tetragonal Mg₃Sc₂Ru (#123)
functional: GGA-PBEsol
mean atomic volume: 20.6 Å³ per atom

La3Y3Hg3Mg2Al (Imm2)
functional: r²SCAN
mean atomic volume: 28.0 Å³ per atom

Sc2InAl2N5 (R-3m)
functional: PET-OMAD-S (machine-learned potential)
mean atomic volume: 10.3 Å³ per atom

orthorhombic In₄PAsSb₂ (#25), at 3 GPa
functional: GGA-PBEsol
mean atomic volume: 29.0 Å³ per atom